First-principles data

At the PBEsol level, a single Mn adatom at a close-packed step on the Ta(110) surface (remark: functionals disagree on its spin) shows a nearest-neighbour distance to Ta at the foot of the step of 2.42 Å, a Bader charge at the step's foot of -0.30 e and a magnitude of the Hirshfeld-partitioned spin moment at the step foot of 2.76 μ_B.